DFT results

zinc indium gallium oxide ZnInGaO4 (space group R3m), Ga vacancy, ordered model, q = -3 by r2SCAN meta-GGA (remark: a lower structure may have been missed; this charge state may not be the stable one) => distance from the vacancy to the nearest O atom 2.06 angstrom, d(vacancy–O) for the 2nd–4th nearest O 2.09 angstrom, vacancy–O distance (5th nearest O atom) 2.72 angstrom
reaction Ti(SH)3(g) → Ti(SH)2(g) + SH(g) by r²SCAN-D4//ωB97X-D3(BJ) (remark: not checked against measurements) => bond dissociation energy at 0 K 3.51 eV
layered hexagonal GaN with buckling suppressed by constraint, in-plane lattice fixed to that of wurtzite (0001) at +1% biaxial strain by r²SCAN+rVV10 (remark: not checked against measurements) => film energy relative to the wurtzite-type film 534.7 meV per formula unit
SiO2 in a low-density amorphous state, one Kr atom, bottleneck geometry for a single cell: centre to nearest atom of the empty glass 2.87 Å, ring composition 10 Si and 10 O, shortest guest–glass separation Kr···O 3.01 Å by rev-vdW-DF2 on r²SCAN+rVV10 geometries (remark: not checked against measurements; the glass is a bond-switching model) => activation energy of permeability (peak of the lowest-barrier path across the glass, gas-phase reference) 0.09 eV, activation energy for diffusion, from the most stable site to the top of the easiest path through the glass 0.37 eV
clean monoclinic ZrO2(-111) surface, Cl atom (in Cl2HSi; bonded to Si, and to Zr of the surface; one of 2 alike) of reacted SiHCl3 (split into Cl2HSi (on O and Zr) and Cl (on Zr)), adsorbed at an areal density of 0.75/nm² by r²SCAN ΔSCF on r²SCAN+rVV10 geometries (remark: not checked against measurements; other products may be lower) => Cl 2p3/2 CLS vs. Si-bonded Cl in gas-phase SiHCl3 -1.06 eV, initial-state contribution to the Cl 2p3/2 core-level shift relative to Cl bonded to Si in gas-phase SiHCl3 0.26 eV, screening contribution to the Cl 2p3/2 binding energy shift with respect to Cl bound to Si in gaseous SiHCl3 -1.32 eV
the reaction Al(CH3CH(CH2)CH3)2(Cp)* → Al(CH3CH(CH2)CH3)2* + (Cp)* on Al-terminated θ-CuAl2(001) by RPBE//rev-vdW-DF2 (remark: an earlier saddle may be higher; no saddle was found on the path; the reactant is unbound in this method, so this means little; the top lies below the separated reactants or products) => maximum energy along the proposed reaction path, relative to the adsorbed reactant -0.06 eV
Si(CH3)(NH2)2–NHSiH3 + H3O⁺(aq) (Si–N acid hydrolysis, SiCN cluster model), explicit solvation by 3 further H2O, 1 mol dm⁻³ etchant, by an associative mechanism by LC-ωPBE-D3(BJ)/SMD//B3LYP-D4 (remark: this method missed its lab check; the change with temperature is unreliable; probably overstates the barrier, as another protonated group would leave first; ωB97M-V's Si-N barriers are far below those from measured etch rates) => log10 of the pseudo-first-order Eyring rate constant per bond in s⁻¹ at 80 °C and 1 mol/L etchant 2.3, log10 of the pseudo-first-order Eyring rate constant per bond in s⁻¹ at 160 °C and 1 mol/L etchant 4.1
vacancy-compensated Eu-doped Pca2₁ Hf0.5Zr0.5O2, Eu on 6.25% of cation sites and vacancies on 1.56% of O sites, fully relaxed, one Hf15Zr15Eu2O63 special quasirandom structure (SQS), single-domain, x_1 along the long axis and x_3 along P, with P referenced to fluorite by DFT (PBEsol) (remark: not checked against measurements) => stiffness coefficient C44 81 GPa, stiffness coefficient C55 76 GPa, stiffness coefficient C66 111 GPa
dissociative electron ionisation of an isolated VOF3 molecule giving neutral VOF2, F⁺ and 2 outgoing electrons by B2GP-PLYP-D3(BJ)//ωB97X-D3(BJ) (remark: not checked against measurements) => thermochemical threshold Eth(0 K) 22.61 eV
zinc-blende AlP (space group F-43m), vacancy on P's site, charge +3, no free-carrier scattering, 1e20 defects/cm³ by PBEsol (partly with r²SCAN force constants) + T-matrix and Boltzmann transport (remark: the same calculation in r2SCAN missed its lab check on dopants that give free carriers; the defect's scattering is probably a little low; a lower structure may have been missed; this charge state may not be the stable one) => κph at T = 200 K 42.8 W/(m·K), κph at T = 400 K 25.4 W/(m·K), κph at T = 600 K 18.7 W/(m·K)
bare Mo(110), reaction Mo(NtBu)2(NMe2)2 → Mo(NtBu)(NMe2)2* + NtBu* (Mo(NtBu)2(NMe2)2 = bis(tert-butylimido)bis(dimethylamido)molybdenum) at a full inhibitor layer of butanal (bound by butanal → C4H7O* + ½ H2; 5.9 per nm²), less one molecule per cell,, 1.54 nm² cell by r²SCAN+rVV10 (remark: not checked against measurements; a structure isn't fully relaxed; a surface atom is drawn up, over an unknown barrier; from a constrained structure, not a true saddle; its electronic state is in doubt) => ΔE‡ relative to the separated reactants 5.87 eV, activation barrier relative to the adsorbed state 6.61 eV, shift of the transition-state energy by the inhibitor, inhibited less uninhibited surface, each at its best site 10.70 eV
C11b MoSi2 (112)[1-10] symmetric tilt GB with S on Mo sites, 4.89 solute atoms/nm² by PBEsol + Landauer transport (remark: the same calculation in r2SCAN missed its lab check on pure metals' clean boundaries; the functionals differ widely on the added resistance; may not be converged; sensitive to the cell, as the crystal has few channels) => ΔγGB (specific resistance change from the clean GB) 8.5 fΩ m², RA 22.2 fΩ m², mean probability of electron backscattering at the interface 76.3 %, G/A (Landauer) 0.03429 ×10¹⁵ S/m²